- a shorted capacitor of polar (Pca21) Hf0.5Zr0.5O2 (001) between W(110) electrodes, 8 cation planes thick, ordered alloy, bcc W strained to fit the film, abrupt single-domain model, polarization counted from cubic fluorite, with 1/2 F added for each outermost cation at its top interface, polarized toward the top interface: TASK on r2SCAN+rVV10 geometries (remark: not checked against measurements) ΔΦBn (top interface, vs. stoichiometric interface) 0.09 eV